DFT results

With harmonic transition-state theory on rev-vdW-DF2, we obtain for the breakup of the adsorbed Ru(hfac)(CO)₂ complex into surface-bound Ru(CO)₂ and hfac fragments on the ruthenium (0001) surface (hfac: hexafluoroacetylacetonate) (remark: this method missed its lab check on barriers; the saddle has no imaginary mode on a rigid slab; the barrier may be too low, as DFT didn't follow the whole path) a log10 of the forward rate constant in s⁻¹ (200 °C) of 6.4, a log10 of the forward rate constant in s⁻¹ (300 °C) of 7.6, a log10 of the forward rate constant in s⁻¹ (400 °C) of 8.4 and a log10 of the backward rate constant in s⁻¹ (300 °C, per site at unit coverages) of 7.7. Calculations on the reaction CH₃OH* + Br* → CH₃O* + HBr* on the Mo(110) surface with harmonic transition-state theory on RPBE//rev-vdW-DF2 yield a log10 of the forward rate constant in s⁻¹ (200 °C, per site at unit coverages) of -2.3, a log10 of the forward rate constant in s⁻¹ (300 °C, per site at unit coverages) of 0.3, a log10 of the forward rate constant in s⁻¹ (400 °C, per site at unit coverages) of 2.1 and a log10 of the backward rate constant in s⁻¹ (300 °C, per site at unit coverages) of 9.9.